{"compound": "the transition state for diffusion of H into the Si/Ti-terminated C54-TiSi2(131) surface", "system": "axes a < b < c, the most weakly bound atom of an adsorbed layer of 9.5 H atoms/nm² (7 per cell), with the others left on the surface, between its most stable site up to 2.15 Å deep and that 2.15 to 4.3 Å deep", "method": "rev-vdW-DF2", "max. host atom displacement (combined effect of all H in the cell) [angstrom]": 0.28, "H-induced host strain energy (supercell total for all H atoms) [eV]": 0.91}
{"compound": "gas-phase dissociative ionization e⁻ + Sb(SMe)3 → Sb(SMe)2 + SMe⁺ (rearranged) + 2 e⁻", "method": "ωB97M-V//ωB97X-D3(BJ)", "remark": "not checked against measurements", "thermochemical threshold at 0 K [eV]": 10.27}
{"compound": "wurtzite gallium nitride", "space_group": "P6_3mc", "system": "Mn_Ga-S_N associate, charge 0, spin 5/2, about Cs symmetry, nucleus: Mn with 3 N at 2.02 to 2.03 Å and 1 S at 2.33 Å, part of the defect and with the most spin", "method": "r2SCAN on HSE06 geometries", "remark": "transition-metal guests' couplings missed their lab check; the orbital term is left out, and may be large", "⁵⁵Mn isotropic hyperfine coupling constant [MHz]": -31.8, "A_aniso(⁵⁵Mn) (A∥ = A_iso + 2A_aniso) [MHz]": -3.45}
{"compound": "crystalline GaAlAs2 (P-4m2) with 6.8×10²⁰ cm⁻³ of Cd impurities at 6.25% Ga-site occupancy", "system": "ordered alloy supercell, periodic charge-neutral doping, pristine r2SCAN lattice constants, SOC not included", "method": "r²SCAN", "remark": "not checked against measurements", "band velocity renormalization v/v_undoped at the Fermi surface (corrected for Brillouin-zone folding)": 0.94, "Fermi-surface spectral weight of the unfolded band [%]": 86, "site-projected band weight on Cd (Fermi surface) [%]": 4.1, "replaced-atom character of the undoped band at the Fermi surface [%]": 0.9}